Crystal  Functional  STH level depth [eV]  STH binding energy [eV]
forsterite (Mg2SiO4)  r2SCAN  2.14  0.737